Calculated properties

| compound | space group | case | functional | remark | result |
|---|---|---|---|---|---|
| InP | - | phosphorus-site carbon complexed with phosphorus-site carbon, in its lowest form at each charge | r²SCAN | the pair may not be bound | relaxation volume (charge -2, Fermi level at the valence band top) -43.1 Å³; relaxation volume (charge -2, Fermi level at the conduction band bottom) -70.5 Å³; slope of the formation energy with tensile biaxial strain in the (001) plane (charge -2, Fermi level at the valence band top, minimum over orientations) 162 meV/%; slope of the formation energy with tensile biaxial strain in the (001) plane (charge -2, Fermi level at the valence band top, maximum over orientations) 177 meV/%; slope of the formation energy with tensile strain under uniaxial stress along [110] (charge -2, Fermi level at the valence band top, minimum over orientations) 80 meV/%; slope of the formation energy with tensile strain under uniaxial stress along [110] (charge -2, Fermi level at the valence band top, maximum over orientations) 96 meV/% |
| wurtzite AlN | P63mc | Mg on Al's site next to Mg on Al's site, in its lowest form at each charge | DD-r2SCAN | not checked against measurements | relaxation volume (charge +1, Fermi level at the valence band top) 11.3 Å³; relaxation volume (charge +1, Fermi level at the conduction band bottom) 18.3 Å³; slope of the formation energy with tensile biaxial strain in the (001) plane (charge +1, Fermi level at the valence band top) -187 meV/%; slope of the formation energy with tensile strain under uniaxial stress along [100] (charge +1, Fermi level at the valence band top, minimum over orientations) -104 meV/%; slope of the formation energy with tensile strain under uniaxial stress along [100] (charge +1, Fermi level at the valence band top, maximum over orientations) -41 meV/% |
| Ge | - | substitutional phosphorus dopant complexed with a substitutional bismuth dopant, in its lowest form at each charge | r²SCAN | the pair may not be bound | relaxation volume (charge +2, Fermi level at the valence band top) 16.7 Å³; relaxation volume (charge +2, Fermi level at the conduction band bottom) 31.6 Å³; slope of the formation energy with tensile biaxial strain in the (001) plane (charge +2, Fermi level at the valence band top) -98 meV/%; slope of the formation energy with tensile strain under uniaxial stress along [110] (charge +2, Fermi level at the valence band top) -48 meV/% |
| Mo2C | Pbcn | interstitial S, another low site, S takes a site of C and pushes that atom out, S next to 6 Mo and 1 C, host C displaced off the lattice sites, 0.47 Å from the nearest ideal C site | r²SCAN | rough, from a coarse k-mesh | relaxation volume 15.1 Å³ |
| hexagonal La2O3 | - | lanthanum monovacancy complexed with lanthanum-site beryllium, in the lowest form on its migration path | r²SCAN | the pair may not be bound; a rival form or path lies close; an unsure charge correction; not checked against measurements | relaxation volume (charge -4, Fermi level at the valence band top) 0.7 Å³; relaxation volume (charge -4, Fermi level at the conduction band bottom) -0.5 Å³ |
| cubic CaF2 | - | interstitial nitrogen, in the lowest form on its migration path | GGA-PBEsol | a rival form or path lies close; not checked against measurements | relaxation volume (charge -1, Fermi level at the valence band top) 12.8 Å³; relaxation volume (charge -1, Fermi level at the conduction band bottom) 2.0 Å³ |
| ZrSiO4 | I41/amd, No. 141 | silicon-site phosphorus complexed with silicon-site aluminum, in its lowest form at each charge | r²SCAN | not checked against measurements | relaxation volume (charge 0) 2.9 Å³; slope of the formation energy with tensile biaxial strain in the (001) plane (charge 0) -29 meV/%; slope of the formation energy with tensile strain under uniaxial stress along [100] (charge 0) -14 meV/% |
| beta-Ga2O3 | C2/m | Li on Ga's site next to Zr on Ga's site, in its lowest form at each charge | r²SCAN | not checked against measurements | relaxation volume (charge +1, Fermi level at the valence band top) 10.1 Å³; relaxation volume (charge +1, Fermi level at the conduction band bottom) 17.3 Å³ |
| theta-Al2O3 | C2/m, No. 12 | oxygen-site nitrogen complexed with aluminum-site hafnium, in its lowest form at each charge | HSE | not checked against measurements | relaxation volume (charge -2, Fermi level at the valence band top) 16.5 Å³; relaxation volume (charge -2, Fermi level at the conduction band bottom) 1.9 Å³; slope of the formation energy with tensile biaxial strain in the (001) plane (charge -2, Fermi level at the valence band top) -356 meV/%; slope of the formation energy with tensile strain under uniaxial stress along [100] (charge -2, Fermi level at the valence band top) -130 meV/% |
| α-quartz SiO2 | P3221, No. 154 | oxygen-site nitrogen complexed with silicon-site hafnium, in its lowest form at each charge | r²SCAN | not checked against measurements | relaxation volume (charge +1, Fermi level at the valence band top) 13.7 Å³; relaxation volume (charge +1, Fermi level at the conduction band bottom) 28.6 Å³ |
| WSi2 | I4/mmm | S migration by the interstitial mechanism, at the highest saddle for diffusion in three dimensions, S next to 4 Si and 2 W | r²SCAN | rough, from a coarse k-mesh | relaxation volume 20.7 Å³ |
| MoN | Pnma | interstitial O, most stable site, O takes a site of N and pushes that atom out, O next to 6 Mo and 4 N, host N displaced off the lattice sites | r²SCAN | rough, from a coarse k-mesh | relaxation volume 11.3 Å³ |
| rutile SnO2 | P42/mnm, No. 136 | tin monovacancy complexed with tin-site zirconium, in the lowest form on its migration path | r²SCAN | not checked against measurements | relaxation volume (charge -4, Fermi level at the valence band top) 14.9 Å³; relaxation volume (charge -4, Fermi level at the conduction band bottom) -19.3 Å³ |
| sinoite (Si2N2O) | - | interstitial sulfur, in the lowest form on its migration path | r²SCAN | a rival form or path lies close; not checked against measurements | relaxation volume (charge 0) 7.0 Å³ |
| Al | Fm-3m, No. 225 | sulfur hopping between interstitial positions, at the highest saddle for diffusion in three dimensions, S next to 6 Al, host Al displaced off the lattice sites | r²SCAN | rough, from a coarse k-mesh | relaxation volume 25.5 Å³ |
| NiSi2 | Fm-3m, No. 225 | interstitial nitrogen, most stable site, N next to 2 Si and 1 Ni | r²SCAN | rough, from a coarse k-mesh | relaxation volume 12.1 Å³ |
| GaP | - | gallium monovacancy complexed with phosphorus-site nitrogen, in its lowest form at each charge | DD-r2SCAN | not checked against measurements | relaxation volume (charge -3, Fermi level at the valence band top) -24.0 Å³; relaxation volume (charge -3, Fermi level at the conduction band bottom) -15.4 Å³; slope of the formation energy with tensile biaxial strain in the (001) plane (charge -3, Fermi level at the valence band top) 156 meV/%; slope of the formation energy with tensile strain under uniaxial stress along [110] (charge -3, Fermi level at the valence band top, minimum over orientations) 53 meV/%; slope of the formation energy with tensile strain under uniaxial stress along [110] (charge -3, Fermi level at the valence band top, maximum over orientations) 100 meV/% |
| monoclinic ZrO2 | P21/c, No. 14 | zirconium-site strontium complexed with zirconium-site niobium, in its lowest form at each charge | HSE | not checked against measurements | relaxation volume (charge -2, Fermi level at the valence band top) 10.2 Å³; relaxation volume (charge -2, Fermi level at the conduction band bottom) 11.3 Å³ |
| HfO2 | Pca21, No. 29 | interstitial hydrogen complexed with hafnium-site strontium, in its lowest form at each charge | DD-r2SCAN | not checked against measurements | relaxation volume (charge -1, Fermi level at the valence band top) 14.9 Å³; relaxation volume (charge -1, Fermi level at the conduction band bottom) 13.1 Å³; slope of the formation energy with tensile biaxial strain in the (001) plane (charge -1, Fermi level at the valence band top) -286 meV/%; slope of the formation energy with tensile strain under uniaxial stress along [100] (charge -1, Fermi level at the valence band top) -63 meV/% |
| Ta4N5 | I4/m, No. 87 | interstitial oxygen, most stable site, O next to 3 Ta and 4 N | r²SCAN | rough, from a coarse k-mesh | relaxation volume 8.3 Å³ |
| TaN | P-6m2, No. 187 | one Ar atom captured by the Ta monovacancy, Ar next to 6 N and 8 Ta | r²SCAN | rough, from a coarse k-mesh | relaxation volume 5.9 Å³ |
| ZnO | - | oxygen-site sulfur complexed with zinc-site sodium, in its lowest form at each charge | r²SCAN | the pair may not be bound; not checked against measurements | relaxation volume (charge -1, Fermi level at the valence band top) 14.4 Å³; relaxation volume (charge -1, Fermi level at the conduction band bottom) 12.8 Å³; slope of the formation energy with tensile biaxial strain in the (001) plane (charge -1, Fermi level at the valence band top) -163 meV/%; slope of the formation energy with tensile strain under uniaxial stress along [100] (charge -1, Fermi level at the valence band top) -43 meV/% |
| AlAs | - | aluminum-site titanium, in its lowest form at each charge | DD-r2SCAN | not checked against measurements | relaxation volume (charge 0) 5.9 Å³; slope of the formation energy with tensile biaxial strain in the (001) plane (charge 0, minimum over orientations) -40 meV/%; slope of the formation energy with tensile biaxial strain in the (001) plane (charge 0, maximum over orientations) -11 meV/%; slope of the formation energy with tensile strain under uniaxial stress along [110] (charge 0, minimum over orientations) -20 meV/%; slope of the formation energy with tensile strain under uniaxial stress along [110] (charge 0, maximum over orientations) -5 meV/% |
| HfZrO4 | Pc, No. 7 | hafnium-site strontium complexed with hafnium-site magnesium, an ordered alloy, in its lowest form at each charge | DD-r2SCAN | not checked against measurements | relaxation volume (charge 0) 11.8 Å³; slope of the formation energy with tensile biaxial strain in the (001) plane (charge 0) -71 meV/%; slope of the formation energy with tensile strain under uniaxial stress along [100] (charge 0) -8 meV/% |
| Ni3Al | Pm-3m | interstitial I, another low site, I takes a site of Al and pushes that atom out, I next to 12 Ni, one Al atom moved from its own site to a site of Ni, host Ni displaced off the lattice sites, 0.04 Å from the nearest ideal Al site | r²SCAN | run without spin, though r2SCAN would give the crystal moments; rough, from a coarse k-mesh | relaxation volume 30.7 Å³ |
| β-Si3N4 | - | silicon-site magnesium complexed with silicon-site magnesium, in its lowest form at each charge | DD-r2SCAN | not checked against measurements | relaxation volume (charge -2, Fermi level at the valence band top) 15.2 Å³; relaxation volume (charge -2, Fermi level at the conduction band bottom) 10.7 Å³; slope of the formation energy with tensile biaxial strain in the (001) plane (charge -2, Fermi level at the valence band top) -462 meV/%; slope of the formation energy with tensile strain under uniaxial stress along [100] (charge -2, Fermi level at the valence band top, minimum over orientations) -194 meV/%; slope of the formation energy with tensile strain under uniaxial stress along [100] (charge -2, Fermi level at the valence band top, maximum over orientations) -94 meV/% |
| C | Fd-3m, No. 227 | C-site Sb at the (111) ISF, charge 0, with its carrier, as in a heavily doped crystal | r2SCAN (VASP) | - | relaxation volume (far from the fault) 18.3 Å³ |
| zinc-blende SiGe | - | silicon monovacancy complexed with germanium-site tin, an ordered alloy, in its lowest form at each charge | HSE | not checked against measurements | relaxation volume (charge -1, Fermi level at the valence band top) -11.7 Å³; relaxation volume (charge -1, Fermi level at the conduction band bottom) -8.9 Å³; slope of the formation energy with tensile biaxial strain in the (001) plane (charge -1, Fermi level at the valence band top, minimum over orientations) 39 meV/%; slope of the formation energy with tensile biaxial strain in the (001) plane (charge -1, Fermi level at the valence band top, maximum over orientations) 101 meV/%; slope of the formation energy with tensile strain under uniaxial stress along [110] (charge -1, Fermi level at the valence band top, minimum over orientations) -56 meV/%; slope of the formation energy with tensile strain under uniaxial stress along [110] (charge -1, Fermi level at the valence band top, maximum over orientations) 109 meV/% |
| 4H-SiC | P63mc, No. 186 | silicon monovacancy complexed with silicon-site vanadium, in its lowest form at each charge | r²SCAN | the spin is unsure; not checked against measurements | relaxation volume (charge -3, Fermi level at the valence band top) 6.8 Å³; relaxation volume (charge -3, Fermi level at the conduction band bottom) 5.7 Å³; slope of the formation energy with tensile biaxial strain in the (001) plane (charge -3, Fermi level at the valence band top) -160 meV/%; slope of the formation energy with tensile strain under uniaxial stress along [100] (charge -3, Fermi level at the valence band top, minimum over orientations) -90 meV/%; slope of the formation energy with tensile strain under uniaxial stress along [100] (charge -3, Fermi level at the valence band top, maximum over orientations) -48 meV/% |
| cubic Y2O3 | - | yttrium monovacancy complexed with yttrium-site silicon, in its lowest form at each charge | HSE | not checked against measurements | relaxation volume (charge -2, Fermi level at the valence band top) -2.5 Å³; relaxation volume (charge -2, Fermi level at the conduction band bottom) -11.8 Å³; slope of the formation energy with tensile biaxial strain in the (001) plane (charge -2, Fermi level at the valence band top, minimum over orientations) -82 meV/%; slope of the formation energy with tensile biaxial strain in the (001) plane (charge -2, Fermi level at the valence band top, maximum over orientations) 92 meV/%; slope of the formation energy with tensile strain under uniaxial stress along [110] (charge -2, Fermi level at the valence band top, minimum over orientations) -39 meV/%; slope of the formation energy with tensile strain under uniaxial stress along [110] (charge -2, Fermi level at the valence band top, maximum over orientations) 49 meV/% |